Task: estimate the HSE result for Cl on C's site next to vanadium (V, which isn't a vacancy) on Si's site in 4H-SiC (space group P63mc) (4H polytype, charge -1, spin 3/2, on the hexagonal site of C and the hexagonal site of Si, about Cs symmetry, nucleus: C with 4 Si at 1.87 to 1.89 Å, 3.3 Å from the atom with the most spin).
Answer: ¹³C isotropic hyperfine parameter a_iso 6.22 MHz, dipolar part of the ¹³C hyperfine interaction, (A∥ − A_iso)/2 1.09 MHz, spin-up minus spin-down electron count in the atom's Voronoi cell 0.029 electrons, integrated s spin density inside the atomic PAW sphere 0.003 electrons and l = 1 component of the spin population in the atom's PAW sphere 0.009 electrons

Q: What does HSE give for a substitutional silver dopant (AgC) in cubic diamond (C) (charge +2, spin 1/2, about C3v symmetry, nucleus: C with 4 C at 1.52 to 1.54 Å, 3.64 Å from the atom with the most spin, mean of 3 alike)?
A: The ¹³C isotropic hyperfine parameter a_iso is 8.80 MHz, the dipolar part of the ¹³C hyperfine interaction, (A∥ − A_iso)/2 is 1.73 MHz, the spin-up minus spin-down electron count in the atom's Voronoi cell is 0.011 electrons, the integrated s spin density inside the atomic PAW sphere is 0.001 electrons and the l = 1 component of the spin population in the atom's PAW sphere is 0.007 electrons.